Computed values

Formula & Case & Method & Remark & Result \\
\hline
gaseous RhCp(CO)(CNMe) & CNMe: methyl isocyanide & PBE0-D3(BJ) & - & closest Rh-C separation between the central atom and its ligands 1.829 Å; longest center-to-ligand Rh-C distance 2.300 Å; q$_{IAO}$ of the central Rh 0.52 e; Bader charge of the central Rh atom 0.45 e \\
gaseous Rh(allyl)(CO)3⁺ & doublet, cation of: (allyl)tricarbonylrhodium & ωB97X-D3(BJ) & - & shortest center-to-ligand Rh-C distance 2.008 Å; longest Rh–C distance from the central atom to a ligand 2.213 Å; narrowest C–Rh–C angle 95 deg; largest ∠C–Rh–C 100 deg; smallest C-Rh-allyl angle 100 degrees; largest C-Rh-allyl angle 128 degrees \\
gaseous RhCp(CO)(NMe3) & - & PBE0-D3(BJ) & - & closest Rh-C separation between the central atom and its ligands 1.804 Å; longest center-to-ligand Rh-C distance 2.318 Å; r(Rh-N) between the central atom and the ligand 2.171 Å; q$_{IAO}$ of the central Rh 0.46 e; Bader charge of the central Rh atom 0.43 e \\
gaseous RhMe(CO)⁻ & doublet, anion of: carbonyl(methyl)rhodium & ωB97X-D3(BJ) & - & shortest center-to-ligand Rh-C distance 1.824 Å; longest Rh–C distance from the central atom to a ligand 2.166 Å; C–Rh–C interatomic angle 179 deg \\
gaseous Rh(EtCp) & name: (ethylcyclopentadienyl)rhodium & ωB97X-D3(BJ) & - & shortest center-to-ligand Rh-C distance 2.246 Å; longest Rh–C distance from the central atom to a ligand 2.256 Å \\
gaseous Rh(C5Me5)⁺ & doublet, cation of: (pentamethylcyclopentadienyl)rhodium & ωB97X-D3(BJ) & - & shortest center-to-ligand Rh-C distance 2.102 Å; longest Rh–C distance from the central atom to a ligand 2.210 Å \\
gaseous Rh(C5Me5)(chd) & chd: 1,3-cyclohexadiene & PBE0-D3(BJ) & - & closest Rh-C separation between the central atom and its ligands 2.093 Å; longest center-to-ligand Rh-C distance 2.258 Å; q$_{IAO}$ of the central Rh 0.69 e; Bader charge of the central Rh atom 0.47 e \\
gaseous Rh(allyl)(chd) & chd: 1,3-cyclohexadiene & PBE0-D3(BJ) & - & closest Rh-C separation between the central atom and its ligands 2.102 Å; longest center-to-ligand Rh-C distance 2.172 Å; q$_{IAO}$ of the central Rh 0.49 e; Bader charge of the central Rh atom 0.37 e \\
gaseous Rh(MeCp)2⁻ & triplet, anion of: bis(methylcyclopentadienyl)rhodium & ωB97X-D3(BJ) & a ground state's spin is unsure & shortest center-to-ligand Rh-C distance 2.290 Å; longest Rh–C distance from the central atom to a ligand 2.573 Å; MeCp-Rh-MeCp angle 179 degrees \\
gaseous RhCp(C2Me2)(CO)⁺ & doublet, cation of: (2-butyne)(carbonyl)(cyclopentadienyl)rhodium & ωB97X-D3(BJ) & - & shortest center-to-ligand Rh-C distance 1.930 Å; longest Rh–C distance from the central atom to a ligand 2.256 Å; C-Rh-C2Me2 angle 98 degrees; C–Rh–Cg angle (Cg = Cp ring centroid) 126 deg; C2Me2-Rh-Cp angle 136 degrees \\
gaseous Rh(MeCp)(C4H6)⁻ & doublet, rearranged, anion of: (butadiene)(methylcyclopentadienyl)rhodium & ωB97X-D3(BJ) & the ion is at best metastable & minimum Rh-C distance 2.067 Å \\
gaseous RhCp(CO)(thf) & thf: tetrahydrofuran & PBE0-D3(BJ) & - & closest Rh-C separation between the central atom and its ligands 1.810 Å; longest center-to-ligand Rh-C distance 2.316 Å; r(Rh-O) between the central atom and the ligand 2.154 Å; q$_{IAO}$ of the central Rh 0.50 e; Bader charge of the central Rh atom 0.47 e \\
gaseous Rh(chd) & name: (1,3-cyclohexadiene)rhodium & ωB97X-D3(BJ) & - & shortest center-to-ligand Rh-C distance 2.089 Å; longest Rh–C distance from the central atom to a ligand 2.209 Å \\
gaseous RhCp(OH2)⁻ & quartet, in loosely held pieces, anion of: aqua(cyclopentadienyl)rhodium & ωB97X-D3(BJ) & - & minimum Rh-C distance 2.319 Å; r(Rh-O) 3.458 Å \\
gaseous RhCp(CO)(N2) & name: carbonyl(cyclopentadienyl)(dinitrogen)rhodium & ωB97X-D3(BJ) & - & shortest center-to-ligand Rh-C distance 1.855 Å; longest Rh–C distance from the central atom to a ligand 2.289 Å; centre-to-ligand Rh–N distance 1.973 Å; C–Rh–Cg angle (Cg = Cp ring centroid) 134 deg; angle C-Rh-N 93 deg; cyclopentadienyl–rhodium–nitrogen angle 133 deg \\
gaseous RhCp(C2Me2)(CO)⁻ & doublet, rearranged, anion of: (2-butyne)(carbonyl)(cyclopentadienyl)rhodium & ωB97X-D3(BJ) & - & minimum Rh-C distance 1.874 Å \\